Computed values

At the r2SCAN meta-GGA level, rhombohedral Mn4SiGe3 (R3, no. 146) (remark: doubtful) shows a mixing enthalpy with respect to P213 MnSi and P213 MnGe of 22.80 meV per atom.